First-principles data

| Compound | Space group | Case | Functional | Remark | Result |
|---|---|---|---|---|---|
| the transition state in the aqueous cleavage of the Si-Cl bond of Si(SiH3)3-Cl (a cluster model of silicon after a halogen's etch) by HF | - | no further explicit waters, etchant at 1 mol/L, direct path with no adduct; at this point: Si-F forms, Si-Cl breaks and H transfer | B3LYP-D4/C-PCM | - | Si–Cl(leaving group) distance 2.698 Å; imaginary frequency magnitude 231 cm⁻¹; forming Si–F bond distance 2.237 Å; angle of the bond being formed to the leaving-group bond 65 deg |
| reaction Ni(dmap)2* → Ni(dmap)* + dmap* on Ni/Si-terminated NiSi(111) precovered with 3.9 I per nm² | - | 1.54 nm² cell, dmap: 1-dimethylamino-2-propoxide | harmonic transition-state theory on rev-vdW-DF2 | this method missed its lab check on clean surfaces' barriers; may be too fast, as any rise to the separated fragments isn't counted | log₁₀ of the forward rate constant kf (s⁻¹) at 200 °C 8.2; log₁₀ of the forward rate constant kf (s⁻¹) at 300 °C 9.0; log₁₀ of the forward rate constant kf (s⁻¹) at 400 °C 9.6 |
| step cyclo[C(CF3)CHC(CF3)OSiO]* → SiOC(CF3)(CHC(CF3)(O))* on the Ir(111) slab | - | - | harmonic transition-state theory on rev-vdW-DF2 | this method missed its lab check on barriers | log₁₀ of the forward rate constant kf (s⁻¹) at 200 °C 7.3; log₁₀ of the forward rate constant kf (s⁻¹) at 300 °C 8.2; log₁₀ of the forward rate constant kf (s⁻¹) at 400 °C 8.8; log10(k_rev/s⁻¹) at 300 °C 10.4 |
| AlSb (F-43m) with Ge replacing 3.12% of the Sb atoms (5.4×10²⁰ cm⁻³) | - | periodic array of neutral dopants, at the undoped r2SCAN+rVV10 lattice, no spin-orbit coupling | HSE06 on r2SCAN geometries | not checked against measurements | Fermi level position below the valence band maximum 0.176 eV; E_CBM − EF 1.867 eV |
| polar orthorhombic HfO2 | Pca21, #29 | scandium substituting for hafnium adjacent to carbon substituting for oxygen, charge 0, spin 1/2, on the O site with 3 Hf at a mean 2.10 Å, about C1 symmetry, nucleus: Hf with 7 O at 2.03 to 2.25 Å, 4.64 Å from the atom with the most spin | r2SCAN on HSE06 geometries | this charge is never the stable one; the electron may be partly the host's own | local spin population from Voronoi analysis 0.004 electrons |
| O lattice diffusion in face-centred cubic Ag | - | - | r2SCAN meta-GGA | this method missed its lab check | overall diffusion activation energy (migration plus any defect formation) 0.47 eV |
| amorphous indium gallium oxide with an atomic In:Ga ratio of 2:1 | - | O atom (bonded to 3 In; 3.66 Å from the defect) at interstitial H (charge +1; as a hydroxyl; nearest metals In at 2.6 Å, In at 2.8 Å, In at 2.8 Å, Ga at 3.3 Å and In at 3.6 Å) | r2SCAN meta-GGA | not checked against measurements; a learned potential made the glass; without the cell's charged background, about 0.2 eV higher per unit of positive charge; with the core hole its sign may differ | ΔEB(O 1s, initial state) with respect to the pristine-film O average 0.39 eV; initial-state O 1s core-level shift (CLS) from the same atom's binding energy in the pristine structure 0.18 eV |
| amorphous indium gallium oxide with an atomic In:Ga ratio of 1:2 | - | In atom (with a share of the trapped electrons; neighbours O at 2.08, 2.30, 2.33, 2.39 and 2.41 Å; nearest metal In at 2.92 Å; 2.48 Å from the defect) at interstitial H (charge -1; as a hydroxyl; nearest metals In at 2.5 Å, In at 2.5 Å, In at 2.5 Å, Ga at 2.9 Å and Ga at 3.1 Å) | r2SCAN ΔSCF | not checked against measurements; a learned potential made the glass; metals trap two of the electrons, and in HSE06 such forms are almost never as stable as charge +1; includes a lasting rearrangement of the glass; without the cell's charged background, about 0.2 eV higher per unit of positive charge | indium 3d core-level binding energy minus its mean value in the film without defects -0.57 eV |
| Si vacancy near the interface of an Al2O3 layer on 4H-SiC(0001) | - | 5.9 Å into the 4H-SiC from interface 1, the Si face, (0001), of 4H-SiC against Al2O3, at a site bonded to 4 C, Fermi level at the VBM of 4H-SiC, against Si | HISS | one site in one model; the defect moves or rebonds away from this site; not checked against measurements | defect formation energy in charge state +2 4.09 eV; defect formation energy in charge state +1 5.65 eV; defect formation energy in charge state 0 8.06 eV |
| amorphous In-Ga-Zn oxide (In:Ga:Zn = 2:1:1) | - | O atom (neighbours Ga at 1.85 Å (which has 4 O), Zn at 1.91 Å (4 O), In at 2.23 Å (5 O), In at 2.24 Å (6 O); 3.13 Å from the defect) at an O vacancy (charge +2; the missing O was bonded to 1 In and 2 Ga; nearest metals Ga at 1.7 Å, Ga at 2.2 Å, In at 2.3 Å, Zn at 3.1 Å and In at 3.3 Å), 1 eV broadening, energy scale calibrated to ZnO's measured peak | LAK with a full core hole on r2SCAN geometries | not checked against measurements; a learned potential made the glass; includes a lasting rearrangement of the glass | O K-edge XAS peak cross-section (1st of 5 peaks) 0.82 Mb; O K-edge XAS peak cross-section (peak 2 of 5) 0.93 Mb; O K-edge XANES peak cross-section (peak 3 of 5) 0.84 Mb; O K-edge absorption cross section at the 4th of 5 peaks 0.56 Mb; O K-edge absorption cross section at the 5th of 5 peaks 0.36 Mb |
| C-type (bixbyite) In2O3(111) without adsorbates | - | F atom (bonded to 2 In of the surface) of reacted F2 (split into 2 × F (on In)), coverage 0.56 per nm² | PBEsol ΔSCF on r2SCAN+rVV10 geometries | not checked against measurements; other products may be lower | F 1s core-electron binding energy shift (ΔCEBE) relative to F bound to F in an isolated F2 molecule -8.03 eV |
| 3C-SiC | F-43m | Pt on Si's site, 3C polytype, charge +1, spin 1/2, about C1 symmetry, nucleus: Pt with 4 C at 2.01 to 2.03 Å, part of the defect and with the most spin | PBEsol on HSE06 geometries | - | local spin population from Voronoi analysis 0.216 electrons |
| fluorinated (10-10)-oriented wurtzite ZnO, fluorine areal density 11.9×10¹⁴ cm⁻² | - | ligand transfer F* + TaCl5 → Cl* + TaFCl4, which hands Cl to a top Zn atom (originally bonded to 4 F and 1 O), 1.34 nm² cell | r2SCAN+rVV10 | not checked against measurements; the surface is metastable, as it has a lower form | energy of the most strongly bound state found relative to the separated reactants -2.62 eV; ΔE_rxn from the most strongly bound state found to the separated products 1.78 eV |
| Sb on the Si site at the tetragonal MoSi2(110)/TiN(001) coincidence interface | - | one solute atom per 1.06 nm², matched at 6:12 surface cells, rotated by 1.7°, TiN strained by 2.7% and -3.8% | r2SCAN meta-GGA | this method missed its lab check; an idealized interface, with no sites tried inside the TiN | Rice-Wang embrittlement energy per solute atom, signed negative for embrittlers and positive for cohesion enhancers, solute ending up on the MoSi2 fracture surface -1.56 eV; change in work of separation per unit area, solute on the MoSi2 fracture surface -0.24 J m-2 |
| Ti-O bond breaking by H2O, with assistance from NH3, in the water-solvated Ti(OH)3-OTi(OH)3 cluster model of TiO2 | - | 3 further explicit waters, etchant at 1 mol/L, hydrolysis | PBE0-D3(BJ)/SMD//B3LYP-D4 | this method missed its lab check; the change with temperature is unreliable; B3LYP-D4 and ωB97M-V disagree, so the saddle may be misplaced; the metal has fewer neighbors than in many solids, so may react far more easily than its film; the metal may hold too few waters; ωB97M-V's barriers on metals are below measured ones; forms with a further bridge, which can be much lower, were left out | base-10 logarithm of the per-bond Eyring rate in s⁻¹ at 80 °C and an etchant concentration of 1 mol L⁻¹ 5.3 |
| gas-phase reaction V(CF3)Cl3 → VCl3 + CF3 | - | - | a collision-limit estimate on CCSD(T)//PBE0-D3(BJ) | not checked against measurements; the program warned about an electronic state | log₁₀ of the upper-bound high-pressure-limit rate coefficient in s⁻¹ at 200 °C 0.9; log₁₀ of the upper-bound high-pressure-limit rate coefficient in s⁻¹ at 300 °C 4.1; log₁₀ of the upper-bound high-pressure-limit rate coefficient in s⁻¹ at 400 °C 6.3 |